Calculated properties

Calculations on MoCo3Si4 (space group R3, rhombohedral) with PET-OMat-S (machine-learned potential) yield an average volume per atom of 12.1 Å^3/atom.

Calculations on L10 FePd with PET-OMat-S (machine-learned potential) yield an average volume per atom of 13.0 Å^3/atom.

With DFT (PBEsol), we obtain for Au2CdSiSeTe3 (space group P1, triclinic) an average volume per atom of 29.0 Å^3/atom.

Calculations on Mo3Co2NiSi3 (space group P3m1, trigonal) (uniaxial strain ε = -2% along [1-100]) with HSE06 hybrid DFT yield an average volume per atom of 13.9 Å^3/atom.

With MACE-MPA-0 (machine-learned potential), we obtain for CuZn2P2O8 (space group P-1, triclinic) an average volume per atom of 11.7 Å^3/atom.

With r2SCAN meta-GGA, we obtain for InGaSb2 (space group P3m1) an average volume per atom of 32.0 Å^3/atom.

With r2SCAN meta-GGA, we obtain for Zr5Ga6 (space group Cmmm, orthorhombic) an average volume per atom of 18.9 Å^3/atom.

Calculations on Y2TaP3O (space group Immm, orthorhombic) with r2SCAN meta-GGA yield an average volume per atom of 19.8 Å^3/atom.

With r2SCAN meta-GGA, we obtain for Sr6TeS4Se (space group C2/m, monoclinic) (at 1.5 GPa) an average volume per atom of 29.0 Å^3/atom.

Calculations on Al4S4BrClI2 (space group P1, triclinic) with HSE06+D3 yield an average volume per atom of 29.7 Å^3/atom.

With DFT (PBEsol), we obtain for Mn2IrNi3Ga2 (space group P-4m2, tetragonal) an average volume per atom of 12.2 Å^3/atom.

With r2SCAN meta-GGA, we obtain for Cs2SnCl4I2 (space group I4/mmm) an average volume per atom of 36.6 Å^3/atom.

With HSE12s, we obtain for Na3LiO4 (space group Amm2) an average volume per atom of 13.7 Å^3/atom.

With r²SCAN+rVV10, we obtain for RuI3 (space group R-3, rhombohedral) an average volume per atom of 31.9 Å^3/atom.

With r2SCAN meta-GGA, we obtain for Al4N2PAs (space group R3m, rhombohedral) an average volume per atom of 15.4 Å^3/atom.

With HSEsol+SOC, we obtain for In3Ag2Co2Sb3 (space group P3m1, trigonal) (uniaxial strain ε = -3.6% along [1-100]) an average volume per atom of 20.3 Å^3/atom.